{"compound": "NaAgYInI6", "space_group": "R3", "system": "+2% (0001) biaxial strain, out-of-plane dimension fixed", "method": "r2SCAN", "lowest ω_opt(Γ) (< 0 if imaginary) [cm^-1]": 25.82}
{"compound": "Au2InAl3", "space_group": "P-4m2", "method": "PBEsol", "lowest ω_opt(Γ) (< 0 if imaginary) [cm^-1]": 69.65, "phonon contribution to the basal-plane electrical resistivity at 300 K [uOhm cm]": 6.504, "phonon-limited electrical resistivity ρ_c at 300 K [uOhm cm]": 7.336, "dimensionless electron–phonon coupling λ_el-ph": 0.347, "electronic mean free path ℓ at 300 K [nm]": 17.59}